Calculated properties

- Ga$_2$PtI$_4$Br$_4$ (C2/m): r2SCAN+rVV10 minimum gallium–bromine bond distance d$_{min}$ 2.29 angstrom, minimum platinum–iodine bond distance d$_{min}$ 2.61 angstrom